Calculated properties

formula; system; theory; remark; energy with respect to bulk rutile (P42/mnm) and gas-phase H2O at 0 K [meV per cation]; energy of the bulk counterpart above bulk rutile (P42/mnm) [meV per cation]
free-standing slab model of the anatase (I41/amd) TiO2 (101) surface containing 4 cation layers; 2×1 cell, with 1 H2O taken up on each face per 39 Å² cell; r2SCAN+rVV10; "not checked against measurements; these methods wrongly put other TiO2 phases below rutile"; 121.0; -4.3